Computed values

WTiN2 in P-3m1, (10-10) surface, 7.4 Å film / DFT (PBE) / theoretical band gap 0.0 eV
CdSnSb<sub>2</sub> in R3m, (11-20) slab, slab thickness = 7.1 Å / DFT (PBEsol) / work function φ 4.7 eV